Computed values

At the MACE-MPA-0 (machine-learned potential) level, FeCoNi2 (Fm-3m) shows a lowest q = 0 optical phonon frequency ν_opt (minus sign if imaginary) of 157.4 cm-1. At the PBE level, hcp Pb (P63/mmc) shows a lowest q = 0 optical phonon frequency ν_opt (minus sign if imaginary) of 22.78 cm-1. At the PBEsol level, Cu2O (Pn-3m) (-1.2% biaxial strain in the (110) plane) shows a lowest q = 0 optical phonon frequency ν_opt (minus sign if imaginary) of 60.25 cm-1. According to PET-OMat-S+D3(BJ) (machine-learned potential), ordered In0.5Ga0.5Se0.5Te0.5 (R3m) ((0001)-plane biaxial strain: +2.4%, cell clamped out of plane) has a lowest q = 0 optical phonon frequency ν_opt (minus sign if imaginary) of 39.52 cm-1. At the GFN1-xTB (tight binding) level, ordered InP0.5As0.5 (P-4m2) ((110)-plane biaxial strain: +1.6%, cell clamped out of plane) shows a lowest q = 0 optical phonon frequency ν_opt (minus sign if imaginary) of 43.62 cm-1. According to MACE-MPA-0 (machine-learned potential), SnRuCa2O6 (I4/m) (remark: not the ground state) has a lowest q = 0 optical phonon frequency ν_opt (minus sign if imaginary) of -155.5 cm-1. According to MACE-MPA-0 (machine-learned potential), MoN (P63/mmc) has a lowest q = 0 optical phonon frequency ν_opt (minus sign if imaginary) of 105.3 cm-1. At the PW91 level, NaIn2 (I4/mmm) shows a lowest q = 0 optical phonon frequency ν_opt (minus sign if imaginary) of 58.02 cm-1. At the PBE level, WGe2 (I4/mmm) ((100) in-plane biaxial strain of +1%) shows a lowest q = 0 optical phonon frequency ν_opt (minus sign if imaginary) of 158.7 cm-1. According to MACE-MPA-0 (machine-learned potential), HgSiN2 (P3m1) has a lowest q = 0 optical phonon frequency ν_opt (minus sign if imaginary) of 57.58 cm-1. According to PBE, a two-dimensional structure of TaSe2 (strained -1% along both in-plane axes) has a lowest q = 0 optical phonon frequency ν_opt (minus sign if imaginary) of 126.4 cm-1. At the MACE-MPA-0 (machine-learned potential) level, ordered CuSn0.5Ge0.5O3 (R3) shows a lowest q = 0 optical phonon frequency ν_opt (minus sign if imaginary) of 92.33 cm-1. According to PBE, NaAuTe (P63/mmc) (+1% uniaxial strain along [0001], other dimensions held) has a lowest q = 0 optical phonon frequency ν_opt (minus sign if imaginary) of 15.02 cm-1. According to r²SCAN, CLYC (YLiCs2Cl6) (at p = 6 GPa) has a lowest q = 0 optical phonon frequency ν_opt (minus sign if imaginary) of 65.20 cm-1 and an orientationally averaged electronic relative permittivity εr,∞ of 3.137. At the PBE level, LaSi2TaO8 (I-4m2) shows a lowest q = 0 optical phonon frequency ν_opt (minus sign if imaginary) of 101.0 cm-1, an orientationally averaged electronic relative permittivity εr,∞ of 4.269, a n∞ (orientational average) of 2.066 and a birefringence (ne − no) of 0.085. At the PBE level, ordered PbS0.5Se0.5 (R-3m) ((0001) in-plane biaxial strain of +0.75%) shows a lowest q = 0 optical phonon frequency ν_opt (minus sign if imaginary) of 21.12 cm-1. At the PBE level, SnCaO2 (R3m) shows a lowest q = 0 optical phonon frequency ν_opt (minus sign if imaginary) of 127.3 cm-1 and an orientationally averaged electronic relative permittivity εr,∞ of 6.159. According to MACE-MPA-0 (machine-learned potential), AuAgIn8 (C222) has a lowest q = 0 optical phonon frequency ν_opt (minus sign if imaginary) of 29.22 cm-1. According to vdW-DF-cx, ZnSiN2 (P3m1) ((0001) in-plane biaxial strain of +1.5%) has a lowest q = 0 optical phonon frequency ν_opt (minus sign if imaginary) of 158.8 cm-1. According to r2SCAN+rVV10, WMoO4 (P-6m2) has a lowest q = 0 optical phonon frequency ν_opt (minus sign if imaginary) of 27.87 cm-1. At the r²SCAN level, MoHfN2 (P-6m2) ((0001)-plane biaxial strain: +2%, cell clamped out of plane) shows a lowest q = 0 optical phonon frequency ν_opt (minus sign if imaginary) of 78.41 cm-1. At the PBEsol level, GaAl4P7N12 (P3m1) shows a lowest q = 0 optical phonon frequency ν_opt (minus sign if imaginary) of -699.6 cm-1. According to PBEsol, ordered Ba0.5Sr0.5TiO3 (Cm) ((001)-plane biaxial strain: +2%, cell clamped out of plane) has a lowest q = 0 optical phonon frequency ν_opt (minus sign if imaginary) of 74.45 cm-1. At the SevenNet-0 (machine-learned potential) level, HfGeO4 (P4/nbm) shows a lowest q = 0 optical phonon frequency ν_opt (minus sign if imaginary) of 115.0 cm-1. At the PBE level, CdMg2PAs (P3m1) ((0001) in-plane biaxial strain of +2.4%) shows a lowest q = 0 optical phonon frequency ν_opt (minus sign if imaginary) of 100.8 cm-1. According to MACE-MPA-0 (machine-learned potential), ZnAl5O8 (F-43m) has a lowest q = 0 optical phonon frequency ν_opt (minus sign if imaginary) of 198.1 cm-1. According to PET-OMat-S (machine-learned potential), rock-salt TiC (Fm-3m) (+0.75% biaxial strain in the (001) plane) has a lowest q = 0 optical phonon frequency ν_opt (minus sign if imaginary) of 445.2 cm-1. According to rigid-ion Morse (force field), cubic BaSnO3 (Pm-3m) (-0.75% uniaxial strain along [110]) has a lowest q = 0 optical phonon frequency ν_opt (minus sign if imaginary) of 139.3 cm-1. At the MACE-MPA-0 (machine-learned potential) level, TiNb3O8 (Cmmm) shows a lowest q = 0 optical phonon frequency ν_opt (minus sign if imaginary) of 66.63 cm-1. According to PBE, Ag2Y (I4/mmm) (with the lattice vectors of ScAg2) has a lowest q = 0 optical phonon frequency ν_opt (minus sign if imaginary) of 138.0 cm-1. According to r²SCAN, a two-dimensional structure of GaSe has a lowest q = 0 optical phonon frequency ν_opt (minus sign if imaginary) of 58.74 cm-1. According to PET-OMat-S (machine-learned potential), KFeHf2O6 (Pmmm) has a lowest q = 0 optical phonon frequency ν_opt (minus sign if imaginary) of 56.33 cm-1.